First-principles data

formula & symmetry & system & theory & remark & isotropic ¹⁷⁷Hf hyperfine coupling a [MHz] & axial ¹⁷⁷Hf hyperfine coupling b (A∥ = a + 2b) [MHz] \\
\hline
ordered Hf0.5Zr0.5O2 & Pc & chromium substitutional on hafnium, polar orthorhombic phase, Hf and Zr in alternate (001) planes, charge -1, spin 3/2, about C1 symmetry, nucleus: Hf with 7 O at 2.04 to 2.26 Å, 3.43 Å from the atom with the most spin & r2SCAN on HSE06 geometries & hardly checked against measurements for such a metal; the isotropic part lacks core polarization & 1.94 & 0.17 \\
monoclinic HfO2 & - & interstitial silver, charge 0, spin 1/2, about C1 symmetry, nucleus: Hf with 7 O at 2.03 to 2.30 Å, 4.36 Å from the atom with the most spin & DD-PBE0 on HSE06 geometries & hardly checked against measurements for such a metal; this charge is never the stable one; the orbital term is left out, and may be large; the isotropic part lacks core polarization & 38.6 & 1.08 \\
HfSiO4 & I41/amd & Cu on Hf's site, charge 0, spin 3/2, about Cs symmetry, nucleus: Hf with 8 O at 2.08 to 2.27 Å, 3.85 Å from the atom with the most spin & HSE06 & hardly checked against measurements for such a metal; a lower, rearranged state exists; the ground state is unsure; the isotropic part lacks core polarization & -5.77 & -0.17 \\